Simulation summary

formula & symmetry & theory & remark & ΔH_mix relative to In8P3As2Sb3 (Pm) and Al8P3As2Sb3 (Pm) [meV per atom] \\
\hline
AlAs2In7P3Sb3 & Pm & vdW-DF-C09 & doubtful: it includes the strain energy of another functional's geometry & 0.285 \\